Crystal	Space group	Case	Theory	Remark	Result
LaZrSbO6	P312	-	DFT (PBEsol)	-	minimum optical phonon frequency ω_min at the Γ point (imaginary modes negative) 90.54 cm^-1
InRh3Mg2	Cmmm	-	r2SCAN+D3(BJ)	-	atomic volume 15.1 Å3/atom
ordered Ga0.5Al0.5P	P3m1	neutral vacancy on the Al sublattice (V(Al)) (site 3 of 4), 48 atoms per supercell, pure elements as reference	DFT (PBEsol)	doubtful	formation energy E_f 4.93 eV
Ga4InPSb4	R3m	-	hybrid DFT (HSE06)	-	theoretical bandgap 0.00 eV
PoBiBr	P3m1	sheet, 1 layer	rVV10	doubtful	ionization energy 5.38 eV
quadruple perovskite V4Cu3AgO12	-	neutral Ag antisite on the vanadium site (Ag(V)), 40-atom host supercell	PBEsol+DMFT	-	largest long-lived d-shell local moment in the paramagnetic state 0.630 μ_B; max. d-shell μ_inst 1.522 μ_B
NbSi3C4	Pm	neutral vacancy on the Si sublattice (V(Si)) (site 4 of 6), 32-atom host supercell	DFT (PBEsol)	-	DOS near EF (about ±0.4 eV) 0.155 states/eV per atom
(0 0 1) TlCl surface	Fm-3m	film 15.8 angstroms in thickness	DFT (PBEsol)	-	γ_surf 0.09 J m⁻²